HfSnO4 (space group Cmmm) by HSE06 => calculated energy gap 4.15 eV
ZnTiO3 (zinc metatitanate) (space group P-1), ε_biax = +2% in the (001) plane, all other strains zero by r2SCAN => calculated energy gap 3.63 eV [measured: unstrained ZnTiO3 (R-3): band gap = 3.06 eV]